Calculated properties

Formula	Symmetry	Functional	Density [g/cm³]	Mean distance to the nearest neighbour [Å]	Lattice constant a [Å]	Lattice constant b [Å]	Lattice constant c [Å]	Mean distance from the Te site to its 8 nearest neighbours [Å]
Pt10In2CTe	Pmmm	PBE	16.49	2.527	4.183	7.138	7.822	2.637